{"compound": "rock-salt DySb", "system": "(100)-oriented surface", "method": "DFT-r2SCAN", "surface energy per unit area [J/m^2]": 0.62}
{"compound": "HfMo2O8", "space_group": "P-3m1, #164", "method": "DFT-r2SCAN", "magnetic moment per atom [μB per atom]": 0.00}
{"compound": "Mg10N", "space_group": "P-3m1, #164", "system": "(0001)-oriented surface", "method": "DFT-r2SCAN", "surface energy per unit area [J/m^2]": 0.62}
{"compound": "Rb8Au2O", "space_group": "Cmmm", "method": "DFT-r2SCAN", "V/N [Å^3/atom]": 51.8}
{"compound": "FeInO3", "space_group": "Pnma, #62", "system": "double counting: following, bands: pbesol, kelvin: 600, wavelength: 633", "method": "PBEsol+DMFT at 600 K with no U on the anions", "remark": "as a metal, which may be false", "paramagnetic band gap in the DMFT optical calculation [eV]": 0.0, "633 nm optical reflectivity within DMFT [%]": 16, "optical absorption coefficient α at λ = 633 nm (DMFT) [per μm]": 2.5, "DMFT optical spectral weight below 0.5 eV relative to band theory [%]": 3, "solar absorptivity of the planar metal surface from dynamical mean-field theory [%]": 84, "light transmittance τv (metal film, thickness 10 nm, DMFT) [%]": 87}
{"compound": "Ta8WRe3Au12", "space_group": "P4/mmm, #123", "method": "DFT-r2SCAN", "modulus of elasticity in shear [GPa]": 64, "elastic modulus (E) [GPa]": 175}
{"compound": "Ga6N5", "space_group": "P3m1, #156", "system": "(0001)-oriented surface", "method": "DFT-r2SCAN", "surface energy per unit area [J/m^2]": 0.98}
{"compound": "CsGaSb4", "space_group": "Pnma, #62", "system": "temperature: 600, bands: hse06, carriers: electrons, doping: 19", "method": "phonons at Γ and the response to a field (r²SCAN+rVV10)", "DC dielectric constant specified in the AMSET settings": 11.9, "effective polar phonon energy [meV]": 12}
{"compound": "ZrIBr", "space_group": "Pnnm", "system": "temperature: 900, bands: hse06, carriers: holes, doping: 19", "method": "strained cells' stresses (r²SCAN)", "longitudinal elastic modulus (AMSET input) [GPa]": 40}
{"compound": "Y2ThO5", "space_group": "I-4m2", "system": "temperature: 300", "method": "Boltzmann equation in PET-MAD, on a structure that the potential relaxed and DFT didn't", "direction-averaged lattice thermal conductivity at 300 K from the phonon BTE with a machine-learning interatomic potential [W m⁻¹ K⁻¹]": 3.70, "largest principal value of the lattice thermal conductivity tensor at 300 K (machine learning interatomic potential, phonon BTE) [W m⁻¹ K⁻¹]": 4.52, "lattice thermal conductivity along the least conductive direction at 300 K (BTE, machine-learned potential) [W m⁻¹ K⁻¹]": 2.05, "ratio of largest to smallest principal lattice thermal conductivity at 300 K from the phonon Boltzmann equation with a machine-learnt potential": 2.20, "average lattice thermal conductivity without isotope scattering at 300 K from the Boltzmann transport equation with a machine-learned interatomic potential [W m⁻¹ K⁻¹]": 3.70, "phonon ⟨Γ/ω⟩ at 300 K (MLIP, BTE) [%]": 4.63}
{"compound": "Sc2CuN", "space_group": "I4mm", "method": "DFT-r2SCAN", "V/N [Å^3/atom]": 14.1}
{"compound": "SrSc2S4", "space_group": "Pnma, #62", "method": "r²SCAN+rVV10 with independent particles and HSE06's gap, at long wavelengths", "independent-particle birefringence Δn in the long-wavelength limit": 0.072, "long-wavelength refractive index (IPA)": 2.51}
{"compound": "LiLa2VO6", "space_group": "P-1, #2", "system": "temperature: 300", "method": "Boltzmann equation in PET-MAD, on a structure that the potential relaxed and DFT didn't", "coherence (tunnelling) conductivity normalised to total κL at 300 K (BTE, MLIP force constants) [%]": 13.21, "Γ_4ph/Γ_total of heat-carrying modes (300 K, BTE, ML potential) [%]": 4.3, "MLIP-BTE mean free path Λ50 at 50% thermal conductivity accumulation at 300 K [nm]": 15.2, "lattice thermal conductivity κa at 300 K (Boltzmann transport, ML potential) [W m⁻¹ K⁻¹]": 4.31, "κL along b at 300 K (BTE, MLIP) [W m⁻¹ K⁻¹]": 4.55, "c-axis κ_lat at 300 K from Boltzmann transport with a machine-learned force field [W m⁻¹ K⁻¹]": 1.93}
{"compound": "γ-MoC", "method": "DFT-r2SCAN", "crystallographic density Dx [g cm⁻³]": 8.66, "E_hull (compound itself excluded from the hull) [meV/atom]": -58, "E_coh [eV/atom]": 6.77, "Fermi-level density of states [per eV per atom]": 0.19, "lab value": "density 8.65 g/cm³ (γ, hexagonal)"}
{"compound": "HgW6O18", "space_group": "P6, #168", "method": "DFT-r2SCAN", "modulus of elasticity in shear [GPa]": 51, "elastic modulus (E) [GPa]": 135}
{"compound": "ScHfIrPtSb2", "space_group": "P3m1, #156", "method": "r²SCAN+rVV10", "magnetic moment per atom [μB per atom]": 0.00}